Calculated properties

We ran rev-vdW-DF2 on the band of the torsion of OH bonded to Hf (3 modes per cell) on hydroxylated monoclinic HfO2(-111) slab carrying 2.3 terminal OH groups, 2.3 bridging OH groups and 2.3 H2O molecules per square nanometer (simulation cell of 1.3 nm²) (remark: such values missed their lab check in r2SCAN+rVV10) and found that its harmonic wavenumber (intensity-weighted mean) is 572 cm-1.

When gaseous Al(nBu)Cl2 (name: butyldichloroaluminium) is calculated with ωB97M-V//ωB97X-D3(BJ), the change in the cation's energy on relaxing from the neutral's geometry is -0.96 eV.